Simulation summary

Task: estimate the HSE06+BSE result for magnesium cyanamide [R-3m] (+3% uniaxial strain along [0001]).
Answer: lowest direct exciton binding energy 1.743 eV and refractive index n at 589 nm with electron-hole interaction 1.923

Task: estimate the r2SCAN+rVV10 result for GeSe<sub>6</sub>TiZr [R3].
Answer: near-Fermi-level density of states (DOS, window half-width ≈ 0.2 eV) 0.248 states/eV per atom

Q: What does LDA give for AlCuNiTi [P6<sub>3</sub>mc]?
A: The near-Fermi-level density of states (DOS, window half-width ≈ 0.2 eV) is 0.565 states/eV per atom.

Task: estimate the PET-OMat-S (machine-learned potential) result for thallium hexafluoroarsenate [R-3] (+1.5% biaxial strain in the (11-20) plane).
Answer: E<sub>strained</sub> − E<sub>unstrained</sub> 0.458 meV atom⁻¹ and mean in-plane stress (negative in compression) 0.328 GPa